Calculated properties

According to a collision-limit estimate on PBE0-D3(BJ), the gas-phase reaction MoO2Cl2 → MoO2Cl + Cl (remark: not checked against measurements) has a log10 k∞ (s⁻¹), upper bound, 200 °C of -27.9, a log10 k∞ (s⁻¹), upper bound, 300 °C of -20.0 and a log10 k∞ (s⁻¹), upper bound, 400 °C of -14.5.

At the a collision-limit estimate on r2SCAN-D4//PBE0-D3(BJ) level, the gas-phase reaction SeH(NH2) → SeH + NH2 (remark: not checked against measurements) shows a log10 k∞ (s⁻¹), upper bound, 200 °C of -7.1, a log10 k∞ (s⁻¹), upper bound, 300 °C of -2.9 and a log10 k∞ (s⁻¹), upper bound, 400 °C of 0.1.